Simulation summary

| formula | system | theory | remark | absolute electrostatic potential energy difference between the vacuum regions on either side of the slab [eV] |
|---|---|---|---|---|
| free-standing HfO2 slab (parent phase: antipolar orthorhombic Pbca, orientation: (100), cation layers: 6) | indexing cell 10.0 Å × 5.2 Å × 5.0 Å, HCl uptake of 2 per 26 Å² per side | LDA on r2SCAN+rVV10 geometries | not checked against measurements; sensitive to the arrangement of H | 0.00 |